r²SCAN gives BePt3S4 in P4_2/mmc a formation energy from the elements of -0.68 eV/atom.

r²SCAN+rVV10 gives NdYIn2O6 in P31m an average volume per atom of 14.4 A^3/atom.

r²SCAN+rVV10 predicts that NH4K6Na4Tl4Be6AlF30 in Cm has a total magnetic moment per atom of 0.00 Bohr magnetons per atom.

r²SCAN gives a Ti3Co2Cu2Sb4(100) slab in P-4m2 (without spin polarization) (remark: may be polar) a surface energy of 1.47 J m⁻².

r²SCAN gives Ni4Be2Si in I4/mmm an average volume per atom of 9.6 A^3/atom.

HSE06 predicts that Li2Ag3ReO6 in C2/m has a formation energy from the elements of -1.13 eV/atom.

r²SCAN gives a HgIn2SnP4(102) slab in I-42m a surface energy of 0.68 J m⁻².

r²SCAN predicts that K4Ag2InAlAs4 in C2/m has a compression modulus of 30 GPa.

HSE06 gives CsTiWO4(AsO4) in P3 (temperature: 300) a component of the lattice thermal conductivity tensor along c at 300 K (DFT-HSE06, BTE) of 0.41 W/(m K).

Boltzmann equation in r²SCAN+rVV10, with Hg's mass set to 112.4 gives HgCd3Se4 in P-4m2 (temperature: 300, mass of: Hg, mass: 112.4) an off-diagonal share of the phonon thermal conductivity at 300 K from r2SCAN Boltzmann transport with one atomic species assigned a different mass of 12.07 %, a relative weight of four-phonon processes in the scattering of heat-conducting phonons at 300 K after changing the mass of one atomic species (r2SCAN Boltzmann transport) of 39.4 %, a mean free path Λ50 at which the normalized cumulative κ_lat reaches 0.5 (r²SCAN BTE, one element's mass modified, T = 300 K) of 7.1 nm, a BTE-calculated LTC along the a axis at 300 K using r2SCAN with one element assigned a different mass of 1.16 W/(m K), a b-direction κph at 300 K from the Peierls–Boltzmann equation at the r²SCAN level, with one element assigned a different atomic mass of 1.16 W/(m K) and a lattice thermal conductivity along the c axis at 300 K (BTE, r2SCAN, one element's mass modified) of 1.07 W/(m K).

r²SCAN+rVV10 predicts that LiZr2Rh2CuSn2 in R3m has a formation energy from the elements of -0.71 eV/atom.

r²SCAN predicts that Pa2HfSnN4 in P4/mmm has a total magnetic moment per atom of 0.00 Bohr magnetons per atom.

r²SCAN gives TaW8 in I4/mmm a mass density of 18.91 g/cm3, an energy relative to the most stable decomposition products of 0 meV/atom, a cohesion energy of 8.02 eV/atom and a density of states at the Fermi energy of 0.35 per eV per atom.

r²SCAN gives SrCu2Al in P6_3/mmc (spin-orbit: if heavy) a ρ(300 K) for 8 nm × 8 nm wire (r2SCAN, SOC-corrected where applicable) of 13.3 micro-ohm cm.

r²SCAN+rVV10 gives Sn3TeSe2 in P2_1/c (temperature: 300) a LTC in the direction of easiest heat flow at 300 K from the phonon Boltzmann equation at the r2SCAN level of 1.49 W/(m K), an average lattice thermal conductivity κL at 300 K without isotope scattering (Boltzmann transport equation, r2SCAN) of 1.05 W/(m K), a relative weight of four-phonon processes in the scattering of heat-conducting phonons at 300 K (r2SCAN Boltzmann transport) of 14.0 %, a r2SCAN BTE mean free path Λ50 at 50% thermal conductivity accumulation at 300 K of 17.3 nm, a lattice thermal conductivity along the a axis at 300 K from the Boltzmann transport equation with r2SCAN of 1.25 W/(m K) and a r2SCAN lattice thermal conductivity κL in the b direction at 300 K from the phonon Boltzmann equation of 0.63 W/(m K).

r²SCAN gives Sc2NbC3 in Immm a compression modulus of 208 GPa.

r²SCAN predicts that NpNbO5 in C2/m has a total magnetic moment per atom of 0.00 Bohr magnetons per atom.

Boltzmann equation in the hybrid HSE06, with V's mass set to 24.3 predicts that Mg3VO4 in Pm-3m (temperature: 300, mass of: V, mass: 24.3) has a mean relative phonon linewidth at 300 K (BTE, HSE06, one element's mass changed) of 0.66 %, a coherence fraction κC/κL at 300 K (HSE06 phonon BTE, one element's mass changed) of 1.31 %, a four-phonon scattering fraction for heat-carrying phonons at 300 K (BTE, HSE06, one element's mass changed) of 9.5 % and a 50% heat accumulation mean free path Λ50 at 300 K from the Boltzmann transport equation (HSE06, mass substitution on one element) of 75.6 nm.

r²SCAN+U gives Cu2ScO4 in C2/c an average volume per atom of 9.9 A^3/atom.

r²SCAN+rVV10 gives an YIr3B(110) slab in Pm-3m an E_vac − EF of 4.55 eV.

HSE06 with spin-orbit coupling predicts that AgCuSb2Se4 in C2/c has a calculated electronic band gap of 1.42 eV.

r²SCAN+rVV10 predicts that the (10-3) surface of LiY3MgAs4 in P2/m (remark: perhaps lowered by a distortion) has a surface energy of 0.92 J m⁻².

AMSET (r²SCAN's bands fitted to HSE06's, with spin-orbit coupling) predicts that ZnGa2GeO6 in R3 (temperature: 300, bands: hse06, carriers: electrons, doping: 19) has a S (AMSET, ne = 10¹⁹ cm⁻³, T = 300 K) of -109 uV/K, a peak n-type thermoelectric power factor S²σ at 300 K from AMSET of 3.7 μW/(cm K²), a maximum n-type power factor along the best axis at 300 K (AMSET) of 3.8 μW/(cm K²), an n-type power factor anisotropy at 300 K (AMSET, best-axis peak over worst-axis value at the same doping) of 1.0 and a maximum n-type thermoelectric figure of merit at 300 K for an assumed κL of 0.11.

In experiments on CdTe (F-43m), the thermal conductivity is 6.2 W/(m K). Boltzmann equation in PBEsol predicts that zinc-blende CdTe in F-43m (temperature: 300) has a mean κL at 300 K (BTE, PBEsol) of 6.02 W/(m K), a PBEsol Boltzmann-transport lattice thermal conductivity κl along the lowest-κ direction at 300 K of 6.02 W/(m K), a max/min anisotropy ratio of κ_lat at 300 K from Boltzmann transport calculations using the PBEsol functional of 1.00, a PBEsol-BTE average phonon linewidth normalized by frequency at 300 K of 2.62 % and an interband tunnelling share of κ_lat at 300 K (Boltzmann equation, PBEsol functional) of 1.57 %.